DFT results

Crystal, Case, Theory, Remark, Electron work function [eV]
GeIn2Te4, "substitutional Cl on the Te site (6-fold site) in a sheet, 25% Cl", GGA-PBEsol, doubtful, 4.4